First-principles data

[PET-OMat-S (machine-learned potential)] CdHgZnSe3 [C222]: volume = 28.0 Å³ per atom